At the r2SCAN+rVV10 level, PdPt2Bi2 (R-3m, No. 166) shows a magnetic moment of 0.00 Bohr magnetons per atom.
According to r²SCAN, Er3NiCu2Al3 (P-62m) (remark: 4f moments left out) has a magnetic moment of 0.00 Bohr magnetons per atom.
At the r2SCAN+rVV10 level, Ca15Bi32SnO64 (C2/m, No. 12) shows a magnetic moment of 0.00 Bohr magnetons per atom.
At the r2SCAN+U level, low-temperature orthorhombic La2NiO4 shows a magnetic moment of 0.00 Bohr magnetons per atom.
According to r²SCAN, Dion–Jacobson layered perovskite CsBiNb2O7 has a magnetic moment of 0.00 Bohr magnetons per atom.
According to r²SCAN, HfCoGe2 (Pbam) has a magnetic moment of 0.00 Bohr magnetons per atom.
At the PBEsol level, ZrTi5C3 (C2/m, No. 12) shows a magnetic moment of 0.00 Bohr magnetons per atom.
According to r²SCAN, Zn2As2O7 (C2/m, No. 12) has a magnetic moment of 0.00 Bohr magnetons per atom.
At the PBEsol level, Fe8Al3 (R-3m, No. 166) shows a magnetic moment of 1.44 Bohr magnetons per atom.
At the HSE06 level, M-YTaO4 (C2/c) shows a magnetic moment of 0.00 Bohr magnetons per atom.
According to r²SCAN, LiMn2Al8 (Cm, No. 8) has a magnetic moment of 0.00 Bohr magnetons per atom.
At the r2SCAN+rVV10 level, Ag2HgSnTe4 (I-42m, No. 121) shows a magnetic moment of 0.00 Bohr magnetons per atom.
According to HSE06, Ti3W2O12 (Pbcn, No. 60) has a magnetic moment of 0.00 Bohr magnetons per atom.
According to HSE06, Zn2AsI (I-42d, No. 122) has a magnetic moment of 0.00 Bohr magnetons per atom.
At the r²SCAN level, TiNbTc2 (Fm-3m, No. 225) shows a magnetic moment of 0.00 Bohr magnetons per atom.
At the r2SCANh level, Bi8Ge5O20(CO4) (I-4) shows a magnetic moment of 0.00 Bohr magnetons per atom.
According to r²SCAN, B2 MnNi (Pm-3m) has a magnetic moment of 2.40 Bohr magnetons per atom.
At the r2SCAN+rVV10 level, KScSe4 (P4/nbm, No. 125) shows a magnetic moment of 0.00 Bohr magnetons per atom.
According to r2SCAN+rVV10, SnSe5 (C2/m, No. 12) has a magnetic moment of 0.00 Bohr magnetons per atom.
According to r2SCAN+rVV10, Tb2TeS2 (Immm, No. 71) (remark: 4f moments left out) has a magnetic moment of 0.00 Bohr magnetons per atom.
At the HSE06 level, LaTaO4 (P4/nbm) shows a magnetic moment of 0.00 Bohr magnetons per atom.
According to r²SCAN, K2PbO3 (Cmc21) has a magnetic moment of 0.00 Bohr magnetons per atom.
According to HSE06, RaCd15O16 (Im-3m, No. 229) has a magnetic moment of 0.00 Bohr magnetons per atom.
According to r2SCAN0, ZrSiO4 (I41/amd, No. 141) has a magnetic moment of 0.00 Bohr magnetons per atom.